First-principles data

At the DFT-LDA level, TcNiPdSe₆ in P312 (remark: doubtful: it includes the strain energy of another functional's geometry) shows a formation energy of -0.18 eV/atom. According to RPA@r2SCAN, HfTi₂ in P6̄m2 has a formation energy of 0.08 eV/atom.